First-principles data

When the (101) surface of K3Ta(O2)4 in I-42m is calculated with r2SCAN meta-GGA, the E_surf is 0.35 J m⁻².

When Ruddlesden-Popper SrLa2Al2O7 in I4/mmm, #139 is calculated with r2SCAN meta-GGA, the E_f is -3.52 eV per atom.

When triclinic CoIn24As7Te24 in P1, #1 is calculated with r2SCAN+rVV10, the volume is 33.4 Å^3/atom.

When the (01-12) surface of Ti8C3N2 in R-3m is calculated with r2SCAN meta-GGA (remark: on the Ti2C side of (01−12), nearest to Ti), the r2SCAN E_act for H2O_ads dissociation is 0.03 eV and the r2SCAN saddle-point energy for H2O dissociation is -0.901 eV.